Computed values

According to hybrid DFT (HSE06), Ca4Ni3CoSi8O24 (P2) has a theoretical band gap of 4.87 eV.
According to DFT (r2SCAN), Al₃Au₂Y₂ (#12) has a theoretical band gap of 0.00 eV.